First-principles data

With PBEsol, we obtain for the band of the Si-Cl stretch of Cl bonded to Si (2 modes per cell) at the reacting site after the step SiH2Cl2(g) → SiH2Cl* + Cl* (at an adatom and the nearest rest atom (bare Si and bare Si)) on clean Si(111)-2×2 with adatoms (1.5 nm² cell) (remark: not checked against measurements; the product may have lower forms) a surface-normal component of the infrared intensity per cell of 69 km/mol. Calculations on the band of the rock of CH3 bonded to Si (the 2nd highest in wavenumber of 4 such; one mode per cell) at the reacting site after the step O-H* + SiMe3Cl → O-SiMe2Cl* + CH4 on OH-terminated α-cristobalite SiO2(101) with 4.9 single Si-OH groups per nm² (1.6 nm² supercell) with rev-vdW-DF2 (remark: not checked against measurements; the product may have lower forms) yield a surface-normal component of the infrared intensity per cell of 4.4 km/mol.